Calculations on a (100)-oriented tetragonal AlHf4P surface (No. 97) (6.5-Å-thick slab) with r²SCAN yield a work function of 3.13 eV. Calculations on a film with its surfaces parallel to the (100) planes of CuPt2Hf (~8 Å slab cut parallel to {110} of the tetragonal parent structure, with Ag occupying the outermost Cu sites) with HSE yield a work function of 4.52 eV. Calculations on a (11-20)-oriented rhombohedral Al4PtRu3 surface (No. 166) (10.5-Å-thick slab) with rVV10 yield a work function of 4.92 eV. Calculations on a (100) film of YPdAs (about 14 Å thick (on the ordered crystal's own axes), with Lu for the outermost Y) with HSEsol (remark: doubtful: this k-mesh is coarse for a metal) yield a work function of 2.52 eV. Calculations on a film with its surfaces parallel to the (110) planes of Al3Rh2Nb (thickness ≈ 8 Å, indices referred to the ordered cell, Cu substituted for the outermost Al) with HSE yield a work function of 4.45 eV. Calculations on the (100) surface of Zr2MoGe2 (P4/mbm) (13.6 Å film) with vdW-DF3-opt2 yield a work function of 4.18 eV. With HSE, we obtain for a (001)-oriented orthorhombic AlTa3 surface (No. 63) (9.3-Å-thick slab) a work function of 4.94 eV. Calculations on the (010) surface of Ba4TeI4 (C2/m) (7.3 Å film) with BEEF-vdW yield a work function of 2.62 eV. With GGA-PBEsol, we obtain for a (110) film of TaAu2Cu (about 8 Å thick, with Ag for the outermost Au) a work function of 4.38 eV. With MS-B86bl, we obtain for a (10-10)-oriented hexagonal Al3AuRh2Zr3 surface (No. 189) (6.3-Å-thick slab) a work function of 3.78 eV. Calculations on a film with its surfaces parallel to the (100) planes of PtLa3Te2 (thickness ≈ 9 Å, indices referred to the ordered cell, S substituted for the outermost Te) with HISS yield a work function of 2.74 eV. With HSE, we obtain for a (001)-oriented tetragonal CsF2 surface (No. 139) (10.7-Å-thick slab) a work function of 7.49 eV. With GGA-PBEsol, we obtain for a film with its surfaces parallel to the (010) planes of BiRh6Mg5 (film thickness ~13 Å, {110}-oriented with respect to the parent cubic axes, Li in place of the outermost Mg) a work function of 4.20 eV. With r2SCAN+SOC, we obtain for a (110)-oriented cubic Zn2AgLa surface (No. 225) (9.7-Å-thick slab) a work function of 3.50 eV. Calculations on a (100)-oriented monoclinic Cu5Ru surface (No. 12) (15.4-Å-thick slab) with GGA-PBEsol yield a work function of 4.85 eV. Calculations on a (001) film of InVO4 (about 7 Å thick, with S for the outermost O) with GGA-PBEsol yield a work function of 5.24 eV.